First-principles data

Calculations on the (110) surface plane of face-centered cubic cobalt metal (13.7 Å thick film) with GGA-PBEsol yield a D(EF) of 1.216 states/eV per atom, a spin polarisation of the electronic states near the Fermi level of -70.24 % and a largest local magnetic moment (spin contribution) of 1.892 μB.
With GGA-PBEsol, we obtain for a neutral native Pd interstitial in PtPdTe2Se2 in P3m1 (supercell of 36 atoms) a density of states within about 0.4 eV of the Fermi energy of 0.401 states/eV per atom.
Calculations on a neutral In-on-Ga antisite defect (site 1 of 2) in ordered In0.5Ga0.5As in R3m (supercell of 32 atoms) with GGA-PBE yield an average nearest-neighbor outward relaxation at the defect site of 0.114 Å and a largest host-atom relaxation distance of 0.122 Å.
With mBJ, we obtain for N substituting for O (site 1 of 2) in GeSiO4 in C2221 (6.25% N) a net spin magnetisation per cell of 1 μB and a largest local magnetic moment (spin contribution) of 0.613 μB.
Calculations on a neutral Nb monovacancy in NbPS in Immm (supercell of 30 atoms) with GGA-PBE yield a density of states within about 0.4 eV of the Fermi energy of 0.302 states/eV per atom.
With GGA-PBEsol, we obtain for a Si dopant on a N site in nitratine (nitrate of soda) (doped with 25% silicon) a lattice parameter a of 5.216 Å, a lattice parameter c of 16.50 Å, a doped-site bond distance d_avg, averaged over the 3 nearest neighbours of 1.573 Å and a lattice volume change on a per-atom basis of 4.468 %.
With revPBE+D3(BJ), we obtain for a neutral Sn monovacancy in SnMgO2 in P21/m (32 atoms per supercell, pure elements as reference) (remark: doubtful: it includes the strain energy of another functional's geometry) a defect formation enthalpy ΔHf of 4.20 eV.
With PBE+D3(BJ), we obtain for As substituting for Se in MoTaS3Se in P3m1 (1 in 4) (remark: doubtful) a density of states within about 0.4 eV of the Fermi energy of 0.503 states/eV per atom.
Calculations on the (11-20) surface plane of Al2NP in R3m (5.2 Å thick film) with HSE yield a calculated E_gap of 1.69 eV.
With r²SCAN, we obtain for a sheet of Cr3AlO4Cl4 (remark: doubtful) a conduction band minimum below the vacuum level of 4.63 eV.
With GGA-PBEsol, we obtain for a (100) surface slab of W2Ga5 (t ≈ 14 Å, outermost Ga atoms replaced with Si) a calculated E_gap of 0.00 eV.
Calculations on a neutral Si-on-Ni antisite defect in CoNi3Si8 in Pm-3m (24 atoms per supercell, pure elements as reference) with SevenNet-l3i5 (machine-learned potential) yield a defect formation enthalpy ΔHf of 2.65 eV.
With GGA-PBEsol, we obtain for the (11-20) surface of NaSbTe2 in R-3m (4.4 Å film) a conduction band minimum below the vacuum level of 3.12 eV.
With r2SCAN+rVV10, we obtain for a 2D sheet of BiSbSeTe2 in R3m (1-layer-thick film) (remark: doubtful) a conduction band minimum below the vacuum level of 4.62 eV.
With r²SCAN, we obtain for a Hf dopant on a Nb site in ordered ZrTa0.5Nb0.5N2 in Pmm2 (substituted fraction x = 1/4) (remark: doubtful: two programs disagree under PBEsol) an energy of substitution of -1.20 eV.
As measured, bulk BP (adamantine, F-43m) has a band gap of 2.0 eV (300 K). Calculations on a 2D sheet of boron monophosphide in Fmm2 (2-layer slab) with r2SCAN+rVV10 yield a calculated E_gap of 0.74 eV.